| Crystal | System | Theory | Remark | Ground-state Bader charge of Ru [e] | Bader charge of Ru with the core hole (hole charge included) [e] |
|---|---|---|---|---|---|
| bare Ru(0001) slab | surface Ru atom (bonded to H and 9 Ru, and to C of the adsorbate; level with the adsorbate-free surface's top heavy atom; one of 2 alike) beside intact adsorbed NiCp2, coverage 0.99 per nm² | r²SCAN on r²SCAN+rVV10 geometries | partly dissociated, with a bond stretched by over 18% | 0.02 | -0.26 |